Nb4GeB2As [P-6m2] was studied in r2SCAN, where its plasma energy ħω_p equals 3.63 eV, its root-mean-square Fermi velocity equals 4.48 ×10⁵ m/s, its product of electrical resistivity ρ and carrier mean free path λ equals 18.5 ×10⁻¹⁶ Ω m², its minimum unscreened plasma frequency equals 2.71 eV, its ħω_p (max) equals 4.97 eV and its ρλ product along the best axis equals 11.0 ×10⁻¹⁶ Ω m².
Li2O4Rb2Zr [C2/m, monoclinic] was studied in r2SCAN, where its energy offset between the first and second valence bands equals 0.17 eV.
F8PbRuTl2 [P2/m, monoclinic] was studied in HSE06, where its calculated band-gap energy equals 2.50 eV.
MgZrN2 [I41/amd] was studied in GW (G0W0@r2SCAN), where its calculated band-gap energy equals 1.66 eV.
Within r2SCAN+rVV10, Ag2CuI3 [Cmc21, orthorhombic] is found to have a number of 4d electrons per silver atom in filled states of 9.9, an occupied Ag 4d band center relative to the valence band maximum of -3.63 eV, a number of 3d electrons per copper atom in filled states of 9.9, an occupied Cu 3d band center relative to the valence band maximum of -1.34 eV, a number of 5p electrons per iodine atom in filled states of 5.4 and an occupied I 5p band center relative to the valence band maximum of -3.36 eV.
Cl6IrLiTl2 [P-3m1, trigonal] was studied in r2SCAN+rVV10, where its energy offset between the first and second valence bands equals 0.00 eV.
Rb3MoN3 [Cmcm] was studied in r2SCAN, where its ΔH_f equals -0.47 eV/atom.
SrZnO2 [R-3m] was studied in r2SCAN, where its Zn quadrupolar coupling constant C_Q (absolute value) equals 63.8 MHz, its highest nuclear quadrupole resonance frequency of zinc equals 19.2 MHz, its O-site V_zz equals 7.44 ×10²¹ V/m², its O-site field-gradient asymmetry parameter equals 0.00, its O quadrupolar coupling constant C_Q (absolute value) equals 4.60 MHz and its highest nuclear quadrupole resonance frequency of oxygen equals 1.38 MHz.